First-principles data

DD-PBE0 run on CsNbP2O8 [C2/m], neutral P interstitial (P_i), calculated in a cell of 36 atoms finished: calculated largest spacing between adjacent energy levels near the Fermi level = 2.920 eV, calculated HOMO-LUMO energy gap ΔE_HL = 2.010 eV, net μ_spin per cell = 1 μB, maximum local spin moment = 0.515 μB
DFT (LDA) run on Sc6InAl5 [Immm], neutral Sc vacancy (next to 7 Al, 1 In and 6 Sc), 24-atom cell finished: DOS near E_F (about ±0.4 eV) = 0.666 states/eV per atom
DFT (PBEsol) run on ScGe2TaO8 [I-4m2] finished: average electronic part of the relative permittivity = 4.755, isotropically averaged refractive index n(λ → ∞) = 2.181, extraordinary minus ordinary refractive index = 0.132
DFT (PBEsol) run on Zr2HfPdSi4 [Pm] finished: V/N = 16.6 Å^3/atom
optPBE-vdW run on Ca2PdPtIn12 [I4/mmm] finished: V/N = 26.8 Å^3/atom
DFT (r2SCAN) run on Ga8P2As3Sb3 [P3m1], neutral vacancy on the Ga sublattice (VGa) (site 7 of 8), 48-site supercell, all Δμ = 0 relative to the elemental phases finished: E_f = 3.82 eV
MS0 run on Mg4YCu [Cmmm] finished: DOS near E_F (about ±0.4 eV) = 0.512 states/eV per atom
DFT (LDA) run on CdSn2I6 [C2/m], sheet, 1 layer finished: VBM depth below vacuum = 6.05 eV
DFT (r2SCAN) run on HfAgAu7 [Fmm2] finished: mass density = 17.16 g/cc, mean NN distance = 2.873 Å, unit cell dimension a = 4.119 Å, cell length b = 12.41 Å, cell parameter along the c axis = 12.61 Å, average distance from Au to its 12 nearest neighbors = 2.945 Å
SOGGA run on FeRh2Sn [I4/mmm], (100) surface, 4.1 Å film finished: DOS near E_F (about ±0.2 eV) = 1.095 states/eV per atom, near-E_F spin polarization = -46.31 %, maximum local spin moment = 3.161 μB
DFT (LDA) run on YFeC [P4_2/mmc], Zn-on-Fe substitution (ZnFe), 1 out of 8 finished: DOS near E_F (about ±0.4 eV) = 0.793 states/eV per atom, near-E_F spin polarization = -41.00 %, net μ_spin per cell = 7.989 μB, maximum local spin moment = 1.618 μB
DFT (r2SCAN) run on HfWO4 [I4_1md], (110) surface, t_film = 4.8 Å finished: E_vac − E_CBM = 4.25 eV
DFT (r2SCAN) run on Zr4PtAg [P4/mmm], (101) surface, t_film = 9.5 Å finished: workfunction = 3.16 eV
HSEsol run on La2FeSnO6 [R-3], (11-20) surface, 11.6 Å film (remark: not the ground state) finished: calculated E_g = 2.85 eV
DFT (r2SCAN) run on Nb12Se3S [Fm-3] finished: DOS near E_F (about ±0.4 eV) = 0.528 states/eV per atom, Nb3S–Nb3Se mixing energy (Pm-3n endmembers as reference) = 3.112 meV atom⁻¹
r2SCAN+SOC run on Nb4WGe3 [I4/mcm], (100) surface, t_film = 10.0 Å finished: DOS near E_F (about ±0.2 eV) = 0.661 states/eV per atom